Calculated properties

Calculations on thermal ALD of Pt on Pt(111) from PtF6, then B2H6 (doses: 10 Pa for 2 s then 100 Pa for 10 s, with 5 s purges) with a mean-field microkinetic model on rev-vdW-DF2 (worse than guessing on published processes) (remark: this model missed its lab check; depends on steps whose barriers are unknown; whether it grows is reversed if a metal atom can join or leave the film with one halogen; saturation is unsure, as dense layers rebuild the surface; self-limited growth, with solid Pt2B favoured; the outcome rests on a by-product's vapour pressure, which is very unsure) yield a net Pt growth per cycle (100 °C) of 4.5 atoms/nm².